First-principles data

amorphous In-Ga-Zn oxide (In:Ga:Zn = 2:1:1), Ga atom (bonded to 5 O; 2.33 Å from the defect) at an O vacancy (charge +2; the missing O was bonded to 2 Ga and 1 Zn; nearest metals Zn at 2.0 Å, Ga at 2.2 Å, Ga at 2.3 Å, Ga at 2.5 Å and Ga at 3.3 Å) by r2SCAN (remark: not checked against measurements; a learned potential made the glass; without the cell's charged background, about 0.2 eV higher per unit of positive charge; with the core hole its sign may differ) => initial-state Ga 1s core-level binding energy shift relative to the Ga average in the defect-free film 0.10 eV, defect-induced initial-state shift in the Ga 1s binding energy of the same atom 0.55 eV
non-crystalline InGaZnO4, Ga atom (bonded to 4 O; 2.48 Å from the defect) at interstitial H (charge -1; as a hydroxyl; nearest metals Zn at 2.4 Å, Ga at 2.5 Å, Ga at 2.5 Å, In at 2.7 Å and Zn at 3.2 Å) by r2SCAN (remark: not checked against measurements; a learned potential made the glass; metals trap two of the electrons, and in HSE06 such forms are almost never as stable as charge +1; includes a lasting rearrangement of the glass; without the cell's charged background, about 0.2 eV higher per unit of positive charge; with the core hole its sign may differ) => initial-state Ga 1s core-level binding energy shift relative to the Ga average in the defect-free film -0.09 eV, defect-induced initial-state shift in the Ga 1s binding energy of the same atom -0.16 eV
amorphous mixed oxide of indium, gallium and zinc in the atomic proportions 1:3:6, Ga atom (with a share of the trapped electrons; neighbours O at 1.79, 1.85, 1.87 and 1.93 Å; nearest metal In at 3.05 Å; 2.28 Å from the defect) at an O vacancy (charge 0; the missing O was bonded to 2 In, 1 Ga and 1 Zn; nearest metals Zn at 1.8 Å, In at 1.8 Å, Ga at 2.3 Å, In at 2.6 Å and Zn at 3.3 Å) by r2SCAN (remark: not checked against measurements; a learned potential made the glass; it may ionize in a larger cell; with the core hole its sign may differ) => initial-state Ga 1s core-level binding energy shift relative to the Ga average in the defect-free film -0.09 eV, defect-induced initial-state shift in the Ga 1s binding energy of the same atom 0.32 eV
amorphous In-Ga-Zn oxide (In:Ga:Zn = 1:2:1), Ga atom (bonded to 4 O; 3.78 Å from the defect) at interstitial H (charge +1; as a hydroxyl; nearest metals Zn at 2.4 Å, Ga at 2.4 Å, In at 2.4 Å, Ga at 2.8 Å and In at 2.8 Å) by r2SCAN (remark: not checked against measurements; a learned potential made the glass; without the cell's charged background, about 0.2 eV higher per unit of positive charge; with the core hole its sign may differ) => initial-state Ga 1s core-level binding energy shift relative to the Ga average in the defect-free film 0.07 eV, defect-induced initial-state shift in the Ga 1s binding energy of the same atom -0.03 eV
amorphous In-Ga-Zn oxide (In:Ga:Zn = 1:3:2), Ga atom (bonded to 4 O; 3.45 Å from the defect) at interstitial H (charge -1; as a hydroxyl; nearest metals Zn at 2.4 Å, Zn at 2.5 Å, Ga at 2.5 Å, Zn at 2.8 Å and In at 3.1 Å) by r2SCAN (remark: not checked against measurements; a learned potential made the glass; metals trap two of the electrons, and in HSE06 such forms are almost never as stable as charge +1; includes a lasting rearrangement of the glass; without the cell's charged background, about 0.2 eV higher per unit of positive charge; with the core hole its sign may differ) => initial-state Ga 1s core-level binding energy shift relative to the Ga average in the defect-free film -0.15 eV, defect-induced initial-state shift in the Ga 1s binding energy of the same atom -0.09 eV
amorphous gallium-zinc oxide (1:1 Ga:Zn), Ga atom (bonded to 5 O; 3.65 Å from the defect) at an O vacancy holding one H (charge -1; as H on metal; the missing O was bonded to 1 Ga and 3 Zn; nearest metals Ga at 1.5 Å, Zn at 1.7 Å, Zn at 1.8 Å, Zn at 2.0 Å and Ga at 3.3 Å) by r2SCAN (remark: not checked against measurements; a learned potential made the glass; metals trap two of the electrons, and in HSE06 such forms are almost never as stable as charge +1; without the cell's charged background, about 0.2 eV higher per unit of positive charge; with the core hole its sign may differ) => initial-state Ga 1s core-level binding energy shift relative to the Ga average in the defect-free film 0.10 eV, defect-induced initial-state shift in the Ga 1s binding energy of the same atom 0.00 eV
amorphous mixed oxide of indium, gallium and zinc in the atomic proportions 1:1:4, Ga atom (bonded to 4 O; 3.73 Å from the defect) at an O vacancy holding two H (charge +2; as one H on metal and a hydroxyl; the missing O was bonded to 4 Zn; nearest metals Zn at 2.0 Å, Zn at 2.3 Å, Zn at 2.3 Å, Zn at 2.3 Å and Zn at 3.5 Å) by r2SCAN (remark: not checked against measurements; a learned potential made the glass; without the cell's charged background, about 0.2 eV higher per unit of positive charge; with the core hole its sign may differ) => initial-state Ga 1s core-level binding energy shift relative to the Ga average in the defect-free film -0.29 eV, defect-induced initial-state shift in the Ga 1s binding energy of the same atom 0.03 eV
amorphous mixed oxide of indium, gallium and zinc in the atomic proportions 4:2:3, Ga atom (bonded to 4 O; 3.47 Å from the defect) at interstitial H (charge -1; as H on metal; nearest metals Zn at 1.7 Å, In at 2.0 Å, Ga at 2.5 Å, Zn at 3.0 Å and In at 3.1 Å) by r2SCAN (remark: not checked against measurements; a learned potential made the glass; usually not the lowest form at this charge; includes a lasting rearrangement of the glass; without the cell's charged background, about 0.2 eV higher per unit of positive charge; with the core hole its sign may differ) => initial-state Ga 1s core-level binding energy shift relative to the Ga average in the defect-free film 0.09 eV, defect-induced initial-state shift in the Ga 1s binding energy of the same atom -0.17 eV
amorphous mixed oxide of indium, gallium and zinc in the atomic proportions 3:2:1, Ga atom (bonded to 4 O; 3.51 Å from the defect) at interstitial H (charge -1; as H on metal; nearest metals In at 1.7 Å, In at 2.0 Å, Ga at 2.6 Å, Ga at 2.7 Å and Ga at 3.5 Å) by r2SCAN (remark: not checked against measurements; a learned potential made the glass; usually not the lowest form at this charge; without the cell's charged background, about 0.2 eV higher per unit of positive charge; with the core hole its sign may differ) => initial-state Ga 1s core-level binding energy shift relative to the Ga average in the defect-free film 0.23 eV, defect-induced initial-state shift in the Ga 1s binding energy of the same atom 0.07 eV
amorphous mixed oxide of indium, gallium and zinc in the atomic proportions 2:2:1, Ga atom (bonded to 4 O; 2.84 Å from the defect) at interstitial H (charge -1; as H on metal; nearest metals Ga at 1.8 Å, In at 1.9 Å, Ga at 2.8 Å, In at 3.1 Å and In at 3.3 Å) by r2SCAN (remark: not checked against measurements; a learned potential made the glass; usually not the lowest form at this charge; without the cell's charged background, about 0.2 eV higher per unit of positive charge; with the core hole its sign may differ) => initial-state Ga 1s core-level binding energy shift relative to the Ga average in the defect-free film -0.26 eV, defect-induced initial-state shift in the Ga 1s binding energy of the same atom -0.11 eV
amorphous mixed oxide of indium, gallium and zinc in the atomic proportions 5:1:6, Ga atom (bonded to 4 O; 3.94 Å from the defect) at an O vacancy (charge +2; the missing O was bonded to 2 In and 1 Ga; nearest metals In at 2.2 Å, Ga at 2.5 Å, Zn at 3.2 Å, Zn at 3.3 Å and In at 3.3 Å) by r2SCAN (remark: not checked against measurements; a learned potential made the glass; includes a lasting rearrangement of the glass; without the cell's charged background, about 0.2 eV higher per unit of positive charge; with the core hole its sign may differ) => initial-state Ga 1s core-level binding energy shift relative to the Ga average in the defect-free film -0.04 eV, defect-induced initial-state shift in the Ga 1s binding energy of the same atom -0.25 eV
amorphous In-Ga oxide (In:Ga = 1:2), Ga atom (bonded to 4 O; 3.55 Å from the defect) at an O vacancy holding one H (charge -1; as H on metal; the missing O was bonded to 1 In and 3 Ga; nearest metals In at 2.0 Å, Ga at 2.1 Å, Ga at 2.2 Å, Ga at 2.4 Å and Ga at 3.2 Å) by r2SCAN (remark: not checked against measurements; a learned potential made the glass; metals trap two of the electrons, and in HSE06 such forms are almost never as stable as charge +1; without the cell's charged background, about 0.2 eV higher per unit of positive charge; with the core hole its sign may differ) => initial-state Ga 1s core-level binding energy shift relative to the Ga average in the defect-free film 0.13 eV, defect-induced initial-state shift in the Ga 1s binding energy of the same atom 0.03 eV